First-principles data

formula; space group; case; theory; remark; result
pristine Mo(110); -; reaction RuO4 → Ru* + O* + O* + O* + O*, 1.12 nm² surface unit cell; r2SCAN+rVV10; -; "Ru–O separation at the saddle point for the bond that breaks 1.93 Å; lower bound on ν_imag of the transition state 68 cm^-1; ZPE correction to the transition-state energy, relative to the separated reactants -0.04 eV"
aqueous HBr; -; singlet; ωB97M-V/SMD//B3LYP-D4 with no outer waters; -; "HOMO energy -11.010 eV; lowest unoccupied MO energy (orbital may be spatially diffuse) 1.149 eV; solvation energy ΔE_solv in implicit solvent -7.3 kJ/mol; magnitude of the dipole moment 1.21 D"
reaction IrH(PF3)4(g) + 5/2 (CH3)2NNH2(g) → Ir(s) + 2 HN(CH3)2(g) + 4 PF3(g) + HCN(g) + 2 NH3(g); -; -; ωB97M(2) with measured sublimation enthalpies; the same calculation in ωB97M-V missed its lab check; ΔH_rxn(298 K) 1.06 eV
Cu2O; Pn-3m; interstitial Li; r2SCAN with HSE06 band edges; "a lower state may be missing; spin-orbit coupling matters here, and is left out; may be too deep; the carriers probably lie mostly on the host's atoms; only probably shallow"; "transition level ε(+1/0) measured from the VBM 1.87 eV; transition level ε(+1/0) measured down from the CBM 0.17 eV"
Rh(CH3NC(CH3)NCH2)(CO)2 adsorbed on Rh(111); -; -; RPBE//rev-vdW-DF2; "the same calculation in rev-vdW-DF2 missed its lab check; a bond is so stretched that an adsorbate may be little more than its pieces; a ligand is bound by another atom than usual"; formation energy referenced to solid Rh and gas-phase CH4, NH3, H2O and H2 9.33 eV
organosilicate glass (SiCOH) with two methyl groups to three Si (modelled as Si27C18O45H54); -; reaction Si-O + H2O → Si-OH + H-O of one molecule with one Si-O bond, at one 1.63 Å bond picked as typical, with the attacked Si bonded to 3 O and 1 C, and the leaving O to 2 Si at an angle of 145° to the bond; r2SCAN on r2SCAN+rVV10 geometries; "barely checked against measurements; the glass is a bond-switching model; probably about 0.2 eV too low, to judge by coupled cluster on molecules"; "saddle-point energy (isolated molecule + pristine glass taken as zero) 1.55 eV; activation energy E_a from the lowest-energy pre-reaction state at the bond 1.86 eV"
AlN (wurtzite), Er content 33.3% of cation sites; -; zero stress, one Al32Er16N48 SQS supercell, coherent switching path through the planar layered-hexagonal structure; PBEsol; "the same calculation in r2SCAN+rVV10 missed its lab check; real films switch at far lower fields"; "E_c (intrinsic, max. path slope, forward) 18.9 MV/cm; intrinsic coercive field from the maximum slope of the switching path, backward 19.3 MV/cm"
Si; -; Ga_Si–Se_Si center, q = +1; r2SCAN; "such values missed their lab check; one k-point can split like atoms by about 0.3 eV; the frozen core may make Si's shifts 10 to 20% too large"; "initial-state Si 2p BE shift vs. the perfect crystal (avg. of 3 atoms, 3.0 Å from defect center) -0.06 eV; initial-state Si 2p BE shift vs. the perfect crystal (avg. of 2 atoms, 3.1 Å from defect center) 1.20 eV; initial-state Si 2p BE shift vs. pristine bulk (one atom, 3.2 Å from defect center) 1.18 eV; initial-state Si 2p BE shift vs. the perfect crystal (avg. of 5 atoms, 4.1 Å from defect center) 0.39 eV; initial-state Si 2p BE shift vs. the perfect crystal (avg. of 3 atoms, 4.8 Å from defect center) 0.14 eV; initial-state Si 2p BE shift vs. the perfect crystal (avg. of 3 atoms, 5.0 Å from defect center) 0.38 eV"
a-HfO2 with a surface OH coverage of 6.7 per nm²; -; "reaction O-H* + HfCpCl3 → O-Hf(C5H5)Cl2* + HCl (HfCpCl3 = trichloro(cyclopentadienyl)hafnium) at a full inhibitor layer of bis(dimethylamino)dimethylsilane (bound by SiMe2(NMe2)2 + H* → SiC4H12N* + C2H7N; 1.7 per nm²), less one molecule per cell,, 1.19 nm² surface unit cell, gas-phase pressure of 10 Pa"; transition-state theory on optB88-vdW//r2SCAN+rVV10; "not checked against measurements; from a constrained structure, not a true saddle; one patch of a glass that a learned potential made; the separated products may be too high; with estimated vibrations"; "log10 of the net rate per site in s⁻¹ at 150 °C, ignoring competing reactions 4.1; log10 of the net rate per site in s⁻¹ at 250 °C, ignoring competing reactions 4.1; log10 of the net rate per site in s⁻¹ at 350 °C, ignoring competing reactions 3.9"
bare Cu(111); -; "tricarbonyl(trimethylenemethane)ruthenium adsorbed on a full inhibitor layer of iodoethane (bound by EtI → C2H5* + I*; 2.7 per nm²), less one molecule per cell,, 1.48 nm² cell"; rev-vdW-DF2//r2SCAN+rVV10; not checked against measurements; E_ads of the molecule (negative = bound) -0.62 eV
hydroxylated monoclinic ZrO2(-111) with 4.5 bridging OH nm⁻²; -; reaction HfCpCl3 → Hf(C5H5)Cl2* + Cl* (HfCpCl3 = trichloro(cyclopentadienyl)hafnium), 1.33 nm² surface unit cell; r2SCAN+rVV10; not checked against measurements; ΔE_rxn (separated reactants → adsorbed products) -3.20 eV
gaseous (1,5-cyclooctadiene)(ethylcyclopentadienyl)iridium (Ir(EtCp)(cod)); -; Ir atom (bonded to 9 C), isolated gas-phase molecule; HSE06 ΔSCF on r2SCAN+rVV10 geometries; "its lab check passed, but lacked some of these elements; less sure for a transition metal in a compound"; core-level Ir 4f7/2 binding-energy shift (relative to Ir bonded to 6 O in gaseous Ir(acac)3) -1.07 eV